First-principles data

Compound; Space group; Theory; Result
LaAuGa2; No. 63; r²SCAN; "shear modulus G 41.5 GPa; modulus of elasticity 108 GPa; Poisson coefficient 0.30; volumetric mass density 8.94 g cm⁻³; bulk modulus (K) 87.5 GPa; universal elastic anisotropy index 0.33"
μ-Nb6Fe7; R-3m; r²SCAN; "per-atom electron population of the occupied Nb(4d) states 4.3; occupied Nb 4d band center relative to the Fermi level -2.14 eV; per-atom electron population of the occupied Fe(3d) states 6.7; occupied Fe 3d band center relative to the Fermi level -2.58 eV"
Mo3CrGa2C2; No. 156; r²SCAN; "real part of the dielectric constant at a wavelength of 633 nm 3.8; ε2 at 633 nm 18"
FeTaO4; No. 65; r²SCAN+U shifted to the HSE06 gap; "real part of the refractive index for E ∥ a at 589 nm 2.44; b-axis refractive index at 589 nm 2.21; refractive index at 589 nm for light polarized along c 2.43"